DFT results

With rev-vdW-DF2, we obtain for adsorbed CH₃C(O)CCHC(CCH)CH(CH)CH₂ on Ru(101̄5) a net charge of the adsorbed species by Bader analysis of -1.79 e, an adsorption-induced work function change at a coverage of one adsorbate per 1.69 nm² of -0.44 eV and a wavenumber of the stiffest harmonic adsorbate mode of 3040 cm^-1.

With r2SCAN+rVV10, we obtain for benzotriazole adsorbed on bare anatase TiO2(101) (molecular adsorbate, areal density 0.86 nm⁻²) a net charge of the adsorbed species by Bader partitioning of 0.05 e and a VL shift upon adsorption of -0.84 eV.

Calculations on CH₂NHC on Ni-terminated δ-Ni₂Si(100), indexed with b < a < c with rev-vdW-DF2 yield a net charge of the adsorbed species by Bader analysis of -1.28 e, an adsorption-induced work function change at a coverage of one adsorbate per 1.05 nm² of -0.67 eV and a wavenumber of the stiffest harmonic adsorbate mode of 3355 cm^-1.

Calculations on BF₂ adsorbed on Mo(321) already carrying 23.4 B adatoms per square nanometre (1.11 nm² surface supercell) with rev-vdW-DF2 (remark: the layer has a lower arrangement that the search missed) yield a net charge of the adsorbed species by Bader analysis of -0.01 e, a change in work function due to adsorption of 0.30 eV and a wavenumber of the stiffest harmonic adsorbate mode of 1299 cm^-1.

Calculations on C₂H₂ on an initially clean (100) surface of TiN (molecular adsorbate, areal density 0.86 nm⁻²) with r2SCAN+rVV10 (remark: some Bader basins are ill defined) yield a net charge of the adsorbed species by Bader partitioning of -0.98 e.

With r2SCAN+rVV10, we obtain for SiF₂ on clean Ge(100)-p(2×2) with buckled dimers (molecular adsorbate, areal density 0.78 nm⁻²) a net charge of the adsorbed species by Bader partitioning of 0.08 e and a VL shift upon adsorption of 0.26 eV.

With r2SCAN+rVV10, we obtain for F adatom on clean m-ZrO₂(001) (adsorbate loading of 0.93 per nm²) (remark: the surface is metastable, as it has a lower form; a bond of the surface opens) a net charge of the adsorbed species by Bader partitioning of -0.76 e, a VL shift upon adsorption of 0.28 eV and an absolute value of the Hirshfeld magnetic moment on the adsorbate of 0.00 μB.

Calculations on SiF₄ on low-cristobalite SiO₂(101) with OSiMe3 and OH densities of 2.4 and 2.4 per nm², respectively (molecular adsorbate, areal density 0.61 nm⁻²) with r2SCAN+rVV10 (remark: one of several forms of this termination; at best metastable, as a reacted form is lower in r2SCAN+rVV10) yield a net charge of the adsorbed species by Bader partitioning of -0.04 e and a VL shift upon adsorption of 0.09 eV.

Calculations on CO adsorbed on GaN(0001), with NH2 on three in four of the top Ga atoms and NH3 on the rest (coverage 0.95 per nm², intact) with r2SCAN+rVV10 (remark: the slab has an unscreened polarization field) yield a net charge of the adsorbed species by Bader partitioning of -0.02 e and a VL shift upon adsorption of 0.03 eV.

With rev-vdW-DF2, we obtain for SiFI₂ adsorbed on the Si-terminated CoSi₂(111) surface a net charge of the adsorbed species by Bader analysis of -0.10 e, an adsorption-induced work function change at a coverage of one adsorbate per 1.12 nm² of 0.10 eV and a wavenumber of the stiffest harmonic adsorbate mode of 784 cm^-1.

Calculations on atomic N adsorbed on Ni/Si-terminated NiSi(010) (axes b < a < c) with rev-vdW-DF2 yield a net charge of the adsorbed species by Bader analysis of -1.89 e, an adsorption-induced work function change at a coverage of one adsorbate per 1.16 nm² of -0.01 eV and a wavenumber of the stiffest harmonic adsorbate mode of 729 cm^-1.

Calculations on atomic N adsorbed on chlorinated monoclinic HfO2(-111), with 2.3 terminal Cl and 6.9 bridging Cl per nm² (adsorbate loading of 0.76 per nm²) with r2SCAN+rVV10 (remark: at best metastable, as a reacted form is lower in r2SCAN+rVV10) yield a net charge of the adsorbed species by Bader partitioning of -0.62 e, a VL shift upon adsorption of -0.07 eV and an absolute value of the Hirshfeld magnetic moment on the adsorbate of 0.70 μB.